DFT results

Mg2PbSiPAs3 (space group #1) / DFT-LDA / calculated bandgap energy 0.67 eV
Y2ScPt6Pd3 (space group #12) / r²SCAN / formation energy per atom -1.02 eV per atom
SnGe3SSe3 (space group R3m) / r²SCAN (remark: doubtful: it relaxed to a cell whose proportions differ from the given one's by over 8%) / calculated minimum direct energy gap 0.504 eV
LuCo2B2 (space group #70) / HSE12s / density of states within about 0.2 eV of the Fermi energy 0.283 states/eV per atom
Lu2GaTe (space group #166) / r²SCAN / V/N 25.7 Å³ per atom
D022 NbAl3 (space group I4/mmm) / HISS / density of states within about 0.4 eV of the Fermi energy 0.109 states/eV per atom / max. Γ phonon freq. (computed cell) 373.5 cm-1
Zr3WSi2 (space group Fmm2) / r²SCAN / electron-phonon resistivity at 300 K 35.3 micro-ohm cm
TiB3 (space group C2/m) / GGA-PBEsol / electron-phonon resistivity at 300 K 10.9 micro-ohm cm
HfNb2V3N6 (space group #149) / GGA-PBEsol / crystallographic density D_x 8.498 g/cm³ / mean NN distance 2.116 Å / a 4.955 Å / c lattice constant 5.525 Å / average of the 6 shortest interatomic distances from the V site 2.118 Å
BaSrPb4As4 (space group P2/m) / vdW-DF3-opt1 / lowest ω_opt(Γ) (< 0 if imaginary) 44.09 cm-1
TiNiCuAl (space group #186) / rVV10 / density of states within about 0.2 eV of the Fermi energy 0.654 states/eV per atom
Ti3Pt (space group Pm-3n), at 4.5 GPa / HSE / lowest ω_opt(Γ) (< 0 if imaginary) 123.2 cm-1
Ga5P2As2Sb (space group #119) / r²SCAN / V/N 22.8 Å³ per atom
Rb4BeAs2 (space group #166), lattice fixed to that of Cs4BeAs2 / DD-PBE0+SOC / calculated minimum direct energy gap 1.593 eV
MgZrIrIn (space group #216), -3% [110] uniaxial strain / DFT-LDA / calculated bandgap energy 0.60 eV
γ-germanium telluride (space group #62), (001) in-plane biaxial strain of +2% / r2SCAN+rVV10 / lowest ω_opt(Γ) (< 0 if imaginary) 14.02 cm-1
copper(I) tetracyanoborate (CuBC4N4) (space group #215), (001) in-plane biaxial strain of -2.4% / HSE / calculated bandgap energy 4.78 eV
Hf2GaN (space group #194) / GGA-PBEsol / elastic stiffness coefficient c33 274.3 GPa / elastic stiffness coefficient c44 122.5 GPa / VRH Poisson's ratio 0.241 / longitudinal sound velocity v_l (polycrystalline) 5.097 km s⁻¹ / aggregate shear-wave velocity V_S 2.979 km s⁻¹ / θ_D^el 397.7 K
V6IrAu (space group #200) / r²SCAN / formation energy per atom -0.31 eV per atom
Zn2Cd3HgO6 (space group #1) / r²SCAN / V/N 14.8 Å³ per atom
CaLaZr2O6 (space group #155), lattice fixed to that of CaLaTi2O6 / HSE / calculated bandgap energy 0.00 eV
HgMoF6 (space group #166) / GGA-PBEsol (remark: without LO-TO splitting) / highest Γ-point phonon frequency 702 cm-1
stannite Cu2ZnSiTe4 (space group #121) / HISS+SOC / V/N 26.6 Å³ per atom
Ca3Be2Cu2As4 (space group #164) / PET-OMAD-S (machine-learned potential) / elastic stiffness coefficient c44 36.53 GPa / VRH Poisson's ratio 0.237 / longitudinal sound velocity v_l (polycrystalline) 5.279 km s⁻¹ / aggregate shear-wave velocity V_S 3.099 km s⁻¹ / θ_D^el 385.7 K
Mg4ZnO5 (space group R-3m), -1.6% biaxial strain in the (0001) plane / r²SCAN / a 2.932 Å / c lattice constant 36.71 Å / crystallographic density D_x 4.423 g/cm³ / mean NN distance 2.082 Å / d_min(Mg–first shell) 2.070 Å / maximum first-shell bond length around magnesium 2.085 Å
LaPdMnGe2 (space group #119), (110) in-plane biaxial strain of +2%, no out-of-plane cell relaxation / AM05+SOC / magnetic moment 0.79 μB/atom
SrCu2Al (space group #194) / r²SCAN / electron-phonon resistivity at 300 K 10.4 micro-ohm cm
Cu3AuI4 (space group #215) / GGA-PBEsol / longitudinal sound velocity v_l (polycrystalline) 3.113 km s⁻¹ / aggregate shear-wave velocity V_S 1.380 km s⁻¹ / θ_D^el 153.2 K
Lu2TeS (space group R3m), on the lattice of Sc2TeS / r²SCAN / calculated bandgap energy 0.00 eV
Sc2GaN3 (space group #139), (001) in-plane biaxial strain of +1% / GGA-PBEsol / elastic strain energy 2.446 meV per atom / avg. in-plane stress (+ = tension) 3.583 GPa
cesium lithium sulfate (CsLiSO4) (space group #216), lattice fixed to that of CsLiSeO4 / r2SCAN+D4 / ε_s 7.7
WMo (space group P21/m) / LDA (VWN) (remark: doubtful: it includes the strain energy of another functional's geometry) / energy difference ΔE with respect to the Cmmm phase 0.68 meV per atom